Calculated properties

Task: estimate the DFT-HSE06 result for Heusler ErCu2In.
Answer: net magnetic moment μ 0.76 μ_B/atom

Task: estimate the PET-OMat-S (machine-learned potential) result for ordered AgAl0.75Ga0.25Te2 (space group P1).
Answer: average volume per atom 31.0 Å3/atom

Task: estimate the PBEsol+DMFT result for Ru5Co (space group P-3m1).
Answer: long-time d-shell moment in the paramagnet (maximum over sites) 0.588 μ_B and largest instantaneous d-shell magnetic moment 1.623 μ_B

Task: estimate the TASK result for the (100) surface plane of CaPd4In2 (space group P42/mnm) (t_film = 7.8 Å).
Answer: work function Φ 3.44 eV

Task: estimate the DFT-HSE06 result for P at the O position (site 2 of 4) in Ga2GeO5 (space group Pnnm) (on 1 of 20 sublattice sites).
Answer: unit-cell parameter a 8.867 Å, unit-cell edge length b 8.098 Å, c-axis lattice parameter 5.758 Å, average distance from the impurity site to the 3 nearest atoms 2.373 Å and relative variation of the volume per atom 4.623 %

Task: estimate the DFT-HSE06 result for Pd substituting for Nb in ferroelectric LiNbO3 (space group R3c) (1 in 8) (remark: doubtful: it includes the strain energy of another functional's geometry).
Answer: energy of substitution 11.50 eV

Task: estimate the MACE-MPA-0 (machine-learned potential) result for the (100) surface plane of CrRh (space group Cmmm) (t_film = 5.7 Å).
Answer: surface energy γ 2.37 J/m^2

Task: estimate the DFT-r2SCAN result for a neutral H interstitial in NbW5Mo2 (space group C2/m) (24-atom cell, from the pure elements).
Answer: formation energy 0.50 eV

Q: What does DFT-PBEsol give for Ba substituting for La in LaScGa2 (space group P4/mmm) (1 in 8)?
A: The near-Fermi-level density of states (DOS, window half-width ≈ 0.4 eV) is 0.647 states/eV per atom.

Q: What does rMS-RPBEl give for Ni at the Si position in CoAl6Si2 (space group P31m) (on 1 of 12 sublattice sites)?
A: The near-Fermi-level density of states (DOS, window half-width ≈ 0.4 eV) is 0.267 states/eV per atom.

Q: What does DFT-HSE06 give for the (001) surface plane of Mn4GeS8 (space group F-43m) (t_film = 13.9 Å)?
A: The net magnetic moment μ is 1.22 μ_B/atom.

Task: estimate the DFT-r2SCAN result for Au at the Sb position in enargite-type Cu3SbS4 (on 1 of 4 sublattice sites).
Answer: near-Fermi-level density of states (DOS, window half-width ≈ 0.4 eV) 0.388 states/eV per atom

Task: estimate the PET-OMat-S (machine-learned potential) result for neutral interstitial Sn in Sn3GeSi2 (space group I-4m2) (30-atom simulation cell, with respect to the elemental phases).
Answer: formation energy 2.80 eV

Task: estimate the DFT (LDA) result for a neutral O interstitial in CuF3 (space group P6322) (24-atom cell) (remark: doubtful: the cells may be in different spin or electronic states, so their differences needn't come from the stated change).
Answer: total spin moment per cell 0.000 μ_B

Task: estimate the DFT-r2SCAN result for the (010) surface plane of ordered In0.2Al0.8As0.6Sb0.4 (space group Cm) (t_film = 6.3 Å).
Answer: electron affinity (EA) 4.82 eV

Q: What does DFT-r2SCAN give for ordered Zn1.5Cd0.5As2O7 (space group P1)?
A: The average volume per atom is 12.4 Å3/atom.